First-principles data

Crystal, Symmetry, Case, Method, Remark, Result
alpha-quartz O₂Si, -, "complex of a B substitutional on Si and a Ge substitutional on Si (BSi–GeSi), charge +1, spin 1, about C1 symmetry, nucleus: O with 2 Si at 1.59 to 1.63 Å, 2.6 Å from the atom with the most spin", HSE06, "HSE06, which gave the structure, may spread the hole too far", isotropic ¹⁷O hyperfine coupling a -2.31 MHz; axial ¹⁷O hyperfine coupling b (A∥ = a + 2b) -4.64 MHz; quadrupole coupling eQVzz/h of ¹⁷O -5.51 MHz; field-gradient asymmetry η 0.36; net spin on the atom (in its Voronoi cell) 0.050 electrons; net s spin on the atom (in its PAW sphere) 0.001 electrons
rutile O₂Ti, -, "Fe substitutional on Ti (FeTi), charge +2, spin 2, about Cs symmetry, nucleus: O with 1 Fe at 1.85 Å and 2 Ti at 1.97 to 1.99 Å, 1.85 Å from the atom with the most spin", r²SCAN on HSE06 geometries, in a test radical the isotropic part was over 25% off the all-electron value, isotropic ¹⁷O hyperfine coupling a -0.41 MHz; axial ¹⁷O hyperfine coupling b (A∥ = a + 2b) 2.58 MHz
bixbyite In₂O₃, -, "Ni substitutional on In (NiIn), charge 0, spin 1/2, on the In site with 6 O at a mean 2.18 Å, about Ci symmetry, nucleus: O with 1 Ni at 1.96 Å and 3 In at 2.19 to 2.25 Å, 1.96 Å from the atom with the most spin, mean of 2 alike", r²SCAN on HSE06 geometries, in a test radical the isotropic part was over 25% off the all-electron value, isotropic ¹⁷O hyperfine coupling a -9.39 MHz; axial ¹⁷O hyperfine coupling b (A∥ = a + 2b) 3.43 MHz
monoclinic O₂Zr, -, "N substitutional on O (NO), charge +2, spin 1/2, on the O site with 3 Zr at a mean 2.09 Å, about C1 symmetry, nucleus: O with 3 Zr at 2.06 to 2.13 Å, 2.72 Å from the atom with the most spin", HSE06, -, isotropic ¹⁷O hyperfine coupling a -8.43 MHz; axial ¹⁷O hyperfine coupling b (A∥ = a + 2b) -4.46 MHz; quadrupole coupling eQVzz/h of ¹⁷O -0.90 MHz; field-gradient asymmetry η 0.26; net spin on the atom (in its Voronoi cell) 0.025 electrons; net s spin on the atom (in its PAW sphere) 0.001 electrons
GaN, -, "complex of an O substitutional on N and a missing Ga atom (ON–VGa), charge 0, spin 1, about Cs symmetry, nucleus: O with 3 Ga at 1.90 to 1.91 Å, part of the defect, 3.61 Å from the atom with the most spin", PBEsol on HSE06 geometries, the ground state is unsure, isotropic ¹⁷O hyperfine coupling a 0.68 MHz; axial ¹⁷O hyperfine coupling b (A∥ = a + 2b) -0.17 MHz; quadrupole coupling eQVzz/h of ¹⁷O 5.75 MHz; net spin on the atom (in its Voronoi cell) 0.003 electrons
MgO, -, "missing Mg atom (VMg), charge +1, spin 3/2, about C2v symmetry, nucleus: O with 5 Mg at 2.01 to 2.05 Å, 3.07 Å from the atom with the most spin", r²SCAN on HSE06 geometries, "HSE06, which gave the structure, may spread the hole too far; in a test radical the isotropic part was over 25% off the all-electron value", isotropic ¹⁷O hyperfine coupling a -3.06 MHz; axial ¹⁷O hyperfine coupling b (A∥ = a + 2b) 2.30 MHz
m-HfO₂, -, "In substitutional on Hf (InHf), charge +1, spin 1, about C1 symmetry, nucleus: O with 2 Hf at 2.07 to 2.10 Å, 1 O at 2.32 Å and 1 In at 2.50 Å, 2.98 Å from the atom with the most spin", PBEsol on HSE06 geometries, "a lower, rearranged state exists", isotropic ¹⁷O hyperfine coupling a -13.4 MHz; axial ¹⁷O hyperfine coupling b (A∥ = a + 2b) -36.0 MHz; quadrupole coupling eQVzz/h of ¹⁷O -8.11 MHz; net spin on the atom (in its Voronoi cell) 0.508 electrons
OZn, -, "complex of a N substitutional on O and a missing O atom (NO–VO), charge 0, spin 1/2, about Cs symmetry, nucleus: O with 4 Zn at 1.97 to 1.99 Å, 3.78 Å from the atom with the most spin", HSE06, this charge is never the stable one, isotropic ¹⁷O hyperfine coupling a -20.5 MHz; axial ¹⁷O hyperfine coupling b (A∥ = a + 2b) -4.17 MHz; quadrupole coupling eQVzz/h of ¹⁷O -0.63 MHz; field-gradient asymmetry η 0.37; net spin on the atom (in its Voronoi cell) 0.027 electrons; net s spin on the atom (in its PAW sphere) 0.002 electrons
sinoite (N₂OSi₂), -, "complex of N on the O site and a H interstitial defect (N(O)–Hᵢ), charge +1, spin 1/2, about Cs symmetry, nucleus: O with 2 Si at 1.61 to 1.63 Å, 4.97 Å from the atom with the most spin, mean of 2 alike", HSE06, -, isotropic ¹⁷O hyperfine coupling a -2.88 MHz; axial ¹⁷O hyperfine coupling b (A∥ = a + 2b) -0.92 MHz; quadrupole coupling eQVzz/h of ¹⁷O -5.26 MHz; field-gradient asymmetry η 0.09; net spin on the atom (in its Voronoi cell) 0.005 electrons; net p spin on the atom (in its PAW sphere) 0.004 electrons
InGaZnO4, P2/m, "S on O's site, Ga and Zn ordered in rows, charge +3, spin 1/2, on the O site with 3 In and 1 Zn at a mean 2.12 Å, about C1 symmetry, nucleus: O with 1 Zn at 2.02 Å, 2 In at 2.16 to 2.20 Å and 1 S at 2.27 Å, 2.27 Å from the atom with the most spin", r²SCAN on HSE06 geometries, this charge is never the stable one; in a test radical the isotropic part was over 25% off the all-electron value, isotropic ¹⁷O hyperfine coupling a -99.9 MHz; axial ¹⁷O hyperfine coupling b (A∥ = a + 2b) -46.1 MHz
sapphire (Al₂O₃), -, "missing O atom (VO), charge +1, spin 1/2, about C2 symmetry, nucleus: O with 4 Al at 1.86 to 2.00 Å, 1.93 Å from the atom with the most spin, mean of 2 alike", r²SCAN on HSE06 geometries, in a test radical the isotropic part was over 25% off the all-electron value, isotropic ¹⁷O hyperfine coupling a -16.4 MHz; axial ¹⁷O hyperfine coupling b (A∥ = a + 2b) -4.39 MHz
β-Ga₂O₃, -, "P substitutional on O (PO), charge 0, spin 1/2, on the O site with 3 Ga at a mean 1.91 Å, about Cs symmetry, nucleus: O with 4 Ga at 1.85 to 2.18 Å, 2.89 Å from the atom with the most spin", PBEsol on HSE06 geometries, this charge is never the stable one, isotropic ¹⁷O hyperfine coupling a -15.5 MHz; axial ¹⁷O hyperfine coupling b (A∥ = a + 2b) -4.44 MHz; quadrupole coupling eQVzz/h of ¹⁷O -2.35 MHz; net spin on the atom (in its Voronoi cell) 0.027 electrons
tetragonal O₃SrTi, I4/mcm, "missing Ti atom (VTi), charge -1, spin 1/2, about C1 symmetry, nucleus: O with 2 Ti at 1.86 to 2.06 Å and 3 Sr at 2.70 to 2.84 Å, 2.9 Å from the atom with the most spin", DD-PBE0 on HSE06 geometries, this charge is never the stable one; the state is in doubt; some of the distortion may be the host's own, isotropic ¹⁷O hyperfine coupling a -4.70 MHz; axial ¹⁷O hyperfine coupling b (A∥ = a + 2b) -3.24 MHz; quadrupole coupling eQVzz/h of ¹⁷O 1.07 MHz; net spin on the atom (in its Voronoi cell) 0.019 electrons